First-principles data

When decomposition of adsorbed Al(CH₃)Br to adsorbed AlBr and adsorbed CH₃ on the Mo(111) surface is calculated with harmonic transition-state theory on r2SCAN+rVV10//rev-vdW-DF2 (remark: the same calculation in rev-vdW-DF2 missed its lab check on barriers), the log10(kf/s⁻¹) at 200 °C is 8.3, the log10(kf/s⁻¹) at 300 °C is 9.2, the log10(kf/s⁻¹) at 400 °C is 9.9 and the log10 of the reverse reaction rate per site in s⁻¹ at unit coverages and 300 °C is 8.3.
We ran ωB97M-V//ωB97X-D3(BJ) on gaseous Si(OH)2(OMe) (name: dihydroxo(methoxo)silicon) (remark: not checked against measurements) and found that its IE_v is 7.87 eV, its adiabatic IE is 6.35 eV, its vertical electron affinity EA_v is 0.67 eV, its AEA is 1.48 eV and its vertical detachment energy of the anion is 2.27 eV.